{"compound": "cubic indium phosphide", "space_group": "F4̄3m", "system": "In_P center, charge -1, spin 1/2, about Cs symmetry, nucleus: P with 4 In at 2.54 to 2.57 Å, 4.32 Å from the atom with the most spin", "method": "HSE06", "remark": "the isotropic part lacks core polarization", "isotropic hfcc a(³¹P) [MHz]": 45.4, "anisotropic part of the ³¹P hyperfine tensor, (A∥ − a_iso)/2 [MHz]": 13.4}
{"compound": "Cu (copper)", "space_group": "Fm3̄m", "system": "Bi impurity on the (100) surface, (9 1̄ 1) vicinal without reconstruction, 11.4 Å wide terraces separated by steps running along [011], Bi–Bi spacing 7.6 Å parallel to the steps, with respect to Bi replacing an outermost-layer Cu atom midway between steps", "method": "RPBE on rescaled PBEsol geometries", "remark": "not checked against measurements; the guest largely left this site as it relaxed", "site energy for substitution of a top-layer Cu atom at the foot of the step [eV]": 0.66}
{"compound": "BN (boron nitride)", "space_group": "F4̄3m", "system": "Co_B center, charge-neutral, N↑ − N↓ = 2", "method": "r2SCAN + T-matrix", "remark": "not checked against measurements; leaves out scattering by the defect's spin or reorientation; rough, as its electronic state depends on the k-points; the force constants are rough", "lowest phonon scattering resonance frequency (sharp or broad) from phase-shift analysis [THz]": 5.6}
{"compound": "cubic diamond (carbon)", "system": "As_C-Cᵢ pair, charge +2, C1 but nearly Cs symmetry, local vibrational mode: the highest of 3 found about its light atoms, mainly a stretch of C-C", "method": "r2SCAN", "proportion of the vibrational mode's kinetic energy localised on the carbon of the defect": 0.51, "squared amplitude of the mode's normalized mass-weighted eigenvector on one C atom 1.30 Å from the defect's C": 0.42, "squared amplitude of the mode's normalized mass-weighted eigenvector on one C atom 1.35 Å from the defect's C": 0.05, "displacement angle θ relative to ⟨100⟩ (defect C) [degrees]": 27}
{"compound": "baddeleyite-type hafnium oxide", "system": "N_O-Cuᵢ pair, charge +1, spin 1/2, on the O site with 3 Hf at a mean 2.08 Å, about C1 symmetry, nucleus: Hf with 6 O at 2.03 to 2.31 Å and 1 N at 2.09 Å, 3.19 Å from the atom with the most spin", "method": "DD-PBE0 on HSE06 geometries", "remark": "hardly checked against measurements for such a metal; the isotropic part lacks core polarization", "isotropic hyperfine coupling constant of ¹⁷⁷Hf [MHz]": -5.28, "¹⁷⁷Hf dipolar HFC A_dip (A∥ = A_iso + 2A_dip) [MHz]": 0.32}
{"compound": "β-Ga2O3", "space_group": "C2/m", "system": "Cl on O's site next to Li on Ga's site, charge +1, spin 1, on the Ga site with 4 O at a mean 1.84 Å and the O site with 3 Ga at a mean 1.91 Å, about Cs symmetry, nucleus: Ga with 4 O at 1.82 to 1.89 Å, 1.89 Å from the atom with the most spin, mean of 2 alike", "method": "HSE06", "remark": "the sign means little, as η is near 1", "⁶⁹Ga quadrupole coupling constant [MHz]": -24.6, "quadrupolar asymmetry parameter η_Q": 0.91}
{"compound": "solid YF₃", "space_group": "Pnma", "system": "etch reaction YF3(s) + 3 HBr(g) → YBr3(g) + 3 HF(g)", "method": "r2SCAN+rVV10", "energy change of the overall reaction per etched atom [eV]": 4.79}
{"compound": "reaction Ir(cod)(Cp)* → Ir(Cp)* + cod* on Ir(111) precovered with 5.6 NH per nm²", "system": "1.61 nm² cell, cod: 1,5-cyclooctadiene", "method": "harmonic transition-state theory on RPBE//rev-vdW-DF2", "remark": "the layer has a lower arrangement that the search missed; the search may have missed a lower arrangement of the layer; DFT didn't follow the whole path; may be too fast, as any rise to the separated fragments isn't counted", "log10 γ (reaction probability per gas-phase collision with the surface, no blocking by the layer, 300 °C)": -24.8}
{"compound": "hexagonal lanthanum oxide", "system": "Mn_La center, charge 0, spin 2, about C1 symmetry, nucleus: La with 7 O at 2.34 to 2.98 Å, 3.91 Å from the atom with the most spin", "method": "DD-PBE0 on HSE06 geometries", "N↑ − N↓ in the atom's Voronoi cell [electrons]": 0.003}
{"compound": "c-silicon", "system": "In_Si-Sn_Si pair, total spin moment of 1 μB in the 0 charge state and 0 μB in the -1 charge state", "method": "DD-r2SCAN", "remark": "the pair isn't bound at some charges; such values missed their lab check", "PL band width W(0 K) for electron capture by the 0 state [eV]": 0.14, "full width at half maximum of the emission band at 0 K for hole capture at charge -1 [eV]": 0.12}
{"compound": "adsorbed SiHCl₃ on the silicon-terminated (111) surface of CoSi₂ already bearing 3.6 CO per square nanometer", "system": "1.12 nm² surface supercell", "method": "r2SCAN+rVV10//rev-vdW-DF2", "remark": "the same calculation in rev-vdW-DF2 missed its lab check on clean surfaces", "E_ad (negative = bound) [eV]": -0.49, "coverage-induced change in adsorption energy from the clean surface (positive if weaker) [eV]": -0.09}
{"compound": "oxygen vacancy in amorphous In–Zn–O (In:Zn = 1:1)", "system": "average over 6 sites, each O site surrounded by 2 In + 2 Zn", "method": "HSE06", "remark": "a learned potential made the glass; not checked against measurements", "minimum one-hop energy barrier for vacancy migration, charge +2 [eV]": 0.77}
{"compound": "reaction Al(CH3CH(CH2)CH3)(EtCp)* → Al(EtCp)* + CH3CH(CH2)CH3* on Al-terminated NiAl(100)", "method": "r2SCAN+rVV10//rev-vdW-DF2", "remark": "this method puts whole depositions too far uphill; an adsorbate's ring lies on the surface, and has nearly left its metal", "energy of reaction with all species adsorbed separately [eV]": -0.38}
{"compound": "Ti on Si's site near the interface of pseudomorphic Si0.75Ge0.25 on Si(001)", "system": "Si₀.₇₅Ge₀.₂₅ side of interface 1, depth 2.1 Å, 4 Si first neighbours", "method": "HSE06", "remark": "one site in one model", "total spin magnetization in charge state -1 [Bohr magnetons]": 1, "closest-neighbor bond length of the Ti atom, to Si, charge state -1 [Å]": 2.499, "atomic charge of Ti in the intrinsic atomic orbital basis, charge state -1 [e]": 0.86, "largest Hirshfeld atomic magnetic moment, on Ti, in charge state -1 [Bohr magnetons]": 0.87}
{"compound": "reaction MoCp2* → Mo(cyclo[CCHCHCHCH])(Cp)* + H* on Si-terminated hexagonal MoSi2(10-11)", "method": "optB88-vdW//rev-vdW-DF2", "remark": "the same calculation in rev-vdW-DF2 missed its lab check; the surface itself rearranges; a lower path, on which other bonds change too, may exist; a much lower path may exist", "activation energy (E_a) relative to the adsorbed reactant state [eV]": 1.57}
{"compound": "restructured C54 TiSi₂(001) with 23.0 F nm⁻² adsorbed on the initially bare surface", "system": "surface unit cell of 1.57 nm²", "method": "r2SCAN+rVV10", "remark": "a rebuilt layer, which a real surface needn't reach; from a provisional projection; r2SCAN+rVV10's magnetism here may be an artefact", "bond-averaged ICOHP before surface treatment for the surviving backbonds to Si and Ti of a surface Ti atom to which the treatment attaches 3 F [eV]": -1.87, "mean ICOHP of the unbroken Ti–Si and Ti–Ti backbonds after surface modification (surface Ti bound to 3 of the added F atoms) [eV]": -2.16}
{"compound": "(101)-oriented α-cristobalite SiO₂ with 4.9 single surface silanol groups per square nanometer", "system": "etch step (*NH)SiF(CH3)2 + HF(g) + NH3(g) → *NH2 + NH3(g) + SiF2(CH3)2(g) (HF breaking the last Si-N back bond, with NH3 as the proton's relay), 1.63 nm² supercell", "method": "r2SCAN+rVV10", "remark": "not checked against measurements", "overall reaction energy (isolated reactants to isolated products) [eV]": -0.60, "reaction energy ΔE_r (free reactants to adsorbed products, desorption excluded) [eV]": -1.36, "E(both gaseous products desorbed) − E(both adsorbed) [eV]": 0.76}
{"compound": "Si0.5Ge0.5(100)-(2×1), with one F on each dimer atom", "system": "etch step (*Ge)(*Si)(*SiF)GeF + HF(g) → (*Ge)(*SiF)GeF2 + *SiH (HF breaking the Ge-Si back bond), at the Ge that starts bonded to F at 1.75, Si at 2.40, Si at 2.47 and Ge at 2.44 Å, whose 2.40 Å bond breaks, 1.22 nm² cell", "method": "RPBE//r2SCAN+rVV10", "remark": "r2SCAN+rVV10 missed its lab check on barriers; one random arrangement of the alloy", "reaction barrier measured from the adsorbed initial state [eV]": 1.76, "ΔE‡ measured from the separated reactants [eV]": 1.63, "E_a,rev [eV]": 1.23}
{"compound": "gas-phase ligand exchange between Nb(N(CH₃)₂)5 and BH₃ yielding NbH(N(CH₃)₂)4 and BH₂N(CH₃)₂", "method": "PBE0-D3(BJ)//ωB97X-D3(BJ)", "remark": "not checked against measurements", "molar reaction enthalpy Δ_rH at T = 298 K [kJ mol⁻¹]": -115.7}
{"compound": "amorphous multicomponent oxide with In, Ga and Zn cations in a mole ratio of 2:3:1", "system": "O atom (bonded to 2 In and 2 Ga at 1.89 to 2.42 Å), sample 5, generated by quenching, no defect introduced", "method": "r2SCAN with semicore states", "remark": "such values missed their lab check; a learned potential made the glass", "¹⁷O C_Q [MHz]": -3.66}
{"compound": "Ge(111), with one H on each top Ge atom", "system": "etch step (*Ge)GeBr3 + H(g) → *Ge• + GeHBr3(g) (H• breaking the last Ge-Ge back bond), 1.25 nm² cell", "method": "rev-vdW-DF2//r2SCAN+rVV10", "remark": "r2SCAN+rVV10 missed its lab check on barriers; no saddle was found; semilocal DFT tends to lower or remove radicals' barriers", "overall barrier height with desorption, max(E_j − E_i) for state j after state i [eV]": 0.37}
{"compound": "second transition state in the aqueous cleavage of the Si-O bond of SiF3-OGa(OH)2(H2O) (a cluster model of a silicate of Ga) by H3PO4", "system": "3 further explicit waters, etchant at 1 mol/L, associative path; at this point: 2 H transfers", "method": "B3LYP-D4/C-PCM", "Si–O distance to the leaving group [Å]": 1.681, "imaginary frequency magnitude [cm-1]": 551}
{"compound": "NH₂/NH-terminated β-Si₃N₄(0001) (6.0 NH₂ nm⁻², 6.0 NH nm⁻²)", "system": "reaction N-H* + N-Si(SiCl3)Cl2* → (N)2Si(SiCl3)Cl* + HCl (later ligand exchange; following N-H* + Si2Cl6 → N-Si(SiCl3)Cl2* + HCl; the grafted Si is bonded to one NH of the surface; SiCl3 = trichlorosilyl), surface cell area 1.50 nm²", "method": "r2SCAN+rVV10", "remark": "this method missed its lab check on barriers; may be largely strain; other bonds change too; the path ends above the lowest product, and the step's own rise may be far lower; the saddle may be that of another motion", "overall kinetic barrier for reaction and desorption (largest cumulative climb between any state and a later one) [eV]": 1.87}
{"compound": "gas-phase proton-transfer reaction IrH₃F₃ + H₂ → IrH₄F₂ + HF", "method": "ωB97X-D3(BJ)", "remark": "a species has a lower, rearranged form; a species is a high-lying quartet, not what would really form", "length of the reacting Ir–F bond in the first reactant [Å]": 1.91, "Mayer bond index for the Ir-F bond that reacts in the first reactant": 0.81, "Ir Hirshfeld charge (first reactant) [e]": 0.54}